Calculated properties

r2SCAN meta-GGA gives a (109)-oriented surface of Zr5Zn4 [I4/mmm, No. 139] an E_surf of 1.78 J/m². r2SCAN meta-GGA gives the (10-12) surface of Zr4CN3 [P-3m1] an E_surf of 2.12 J/m².